DFT results

compound & system & method & remark & Arrhenius activation energy of the reaction from the adsorbed state (250 °C) [eV] & log10 of the rate constant of the reaction from the adsorbed state in s⁻¹ (250 °C) & log10 of the reverse rate constant in s⁻¹ (250 °C) & log10 of the reaction probability per collision (250 °C) \\
\hline
amorphous SiO2 with 4.1 OH per 100 Å² of surface & reaction [C5H13O2Si]* + Mo(CO)6 → [C5H13O2Si]Mo(CO)5* + CO at a full inhibitor layer of trimethoxy(propyl)silane (bound by Si(nPr)(OMe)3 + H* → SiC5H13O2* + CH4O; 2.8 per nm²), at a gas pressure of 10 Pa, in a 1.45 nm² simulation cell & transition-state theory on rev-vdW-DF2//r²SCAN+rVV10 & not checked against measurements; one patch of a glass that a learned potential made; the slab has a lower form; with estimated vibrations & 1.70 & -4.3 & 9.6 & -17.5 \\